V<sub>2</sub>Co<sub>3</sub>Rh<sub>3</sub> [Pmmm] / r²SCAN / ρλ along the worst axis 13.3 ×10⁻¹⁶ Ω m² / current spin polarization -40 %